- TiO2 in Pnma: SevenNet-l3i5 (machine-learned potential) energy relative to the anatase structure 9.89 meV/atom
- fluorite-type SiO2: PBE energy relative to the anatase structure 1038 meV/atom